First-principles data

Compound & Case & Functional & Remark & Core-level C 1s binding-energy shift (relative to C bonded to 2 H and 2 C in gaseous BuNH2, a mean over 2 such atoms) [eV] \\
\hline
SiO$_2$ (amorphous, 4.1 surface OH per nm²) & C atom (in a molecule with no bond to the surface; bonded to 2 H and 2 C; one of 2 alike) of intact adsorbed BuNH2, adsorbate coverage of 0.69 per nm² & HSE06 ΔSCF on r2SCAN+rVV10 geometries & not checked against measurements; one small patch, and a learned potential made the glass; the surface is metastable, as it has a lower form & -0.62 \\